Simulation summary

Compound; Case; Functional; Remark; Result
SiFI2* → SiFI* + I* on Si/Ti-terminated Ti5Si3(0001); -; rev-vdW-DF2; "not checked against measurements; the program warned about an electronic state"; reaction energy at infinite separation of the adsorbed species -1.43 eV
amorphous phase of GeS2; reaction S-S + CH3OH → S-OCH3 + H-S of one molecule with one S-S bond, reacting bond 2.06 Å long, chosen for a low transition-state energy, attacked atom S bonded to 1 S and 1 Ge, leaving atom S bonded to 1 S and 1 Ge, angle 93° to the bond; r2SCAN+rVV10; "this method missed its lab check on reaction energies; a learned potential made the glass"; ΔE_rxn (vs. free molecule + empty glass, negative = favourable) 0.69 eV